Simulation summary

Formula  Theory  Remark  Result
As<sub>18</sub>S<sub>82</sub> glass  r²SCAN+rVV10  a learned potential made the glass  density 2.443 g/cm³; Young's modulus 10.728 GPa; mean coordination 2.173; mean bond length 2.168 Å; formation energy 0.022 eV/atom
50.4In<sub>2</sub>O<sub>3</sub>–31.5WO<sub>3</sub>–7.1Ga<sub>2</sub>O<sub>3</sub>–11SnO<sub>2</sub> glass (mol%)  r²SCAN with HSE06's shift  a learned potential made the glass  calculated Tauc gap 3.337 eV; refractive index at 633 nm 2.079
37Ta<sub>2</sub>O<sub>5</sub>–13.7SiO<sub>2</sub>–49.3TeO<sub>2</sub> glass (mol%)  r²SCAN+rVV10  a learned potential made the glass  density 6.32 g/cm³
Sb<sub>22</sub>Ge<sub>12</sub>S<sub>53</sub>Se<sub>13</sub> glass  r²SCAN with HSE06's shift  a learned potential made the glass  refractive index at 1550 nm 2.524
73.6Nb<sub>2</sub>O<sub>5</sub>–7.5La<sub>2</sub>O<sub>3</sub>–7.5Ta<sub>2</sub>O<sub>5</sub>–11.3SiO<sub>2</sub> glass (mol%)  r²SCAN with HSE06's shift  a learned potential made the glass  calculated Tauc gap 4.219 eV; refractive index at 633 nm 2.109
amorphous As35Sb31Se21Te13  r²SCAN+rVV10  a learned potential made the glass; this method failed its lab check; its conductivities tend to be low  Allen-Feldman thermal conductivity (100 K) 0.141 W/(m K); Allen-Feldman thermal conductivity (150 K) 0.148 W/(m K); Allen-Feldman thermal conductivity (200 K) 0.151 W/(m K); Allen-Feldman thermal conductivity (250 K) 0.153 W/(m K); Allen-Feldman thermal conductivity (400 K) 0.154 W/(m K); Allen-Feldman thermal conductivity (500 K) 0.155 W/(m K)
Ge<sub>5</sub>Te<sub>66</sub>Se<sub>29</sub> glass  r²SCAN+rVV10  a learned potential made the glass  density 5.30 g/cm³
B<sub>50</sub>N<sub>50</sub> glass (mass density 2.188 g cm⁻³)  DFT (r2SCAN)  a learned potential made the glass  static dielectric constant 5.858